First-principles data

r²SCAN+rVV10 gives vacancy-compensated antipolar Pbca-HfO2 (12.5 cation% Y, 6.25 cation% Ti, 3.12% of O sites vacant) (no applied stress, one SQS realization with cell contents Hf26Y4Ti2O62) an O effective coordination number of 3.3 and an average bond length lav of O of 2.119 Å.
r²SCAN+rVV10 predicts that tetragonal (P42/nmc) Hf0.5Zr0.5O2 with Y on 12.5% of the cation sites and F on 6.25% of the anion sites (stress-free, one quasi-random Hf14Zr14Y4O60F4 cell) (remark: the tetragonal cell is distorted, and is tetragonal only on average) has an O effective coordination number of 3.4, an average bond length lav of O of 2.158 Å, a F effective coordination number of 2.3 and an average bond length lav of F of 2.145 Å.
r²SCAN+rVV10 predicts that m-phase HfO2 (P21/c) containing barium at 3.12% and tantalum at 6.25% of all cations (no applied stress, one SQS realization with cell contents Hf29Ta2BaO64) has an O effective coordination number of 3.3 and an average bond length lav of O of 2.123 Å.
r²SCAN+rVV10 predicts that rs-Zn0.67Mg0.33O with 2.08% Si and 2.08% charge-compensating vacancies on the cation sites (no applied stress, one SQS realization with cell contents Zn30Mg16SiO48) has an O effective coordination number of 5.7 and an average bond length lav of O of 2.099 Å.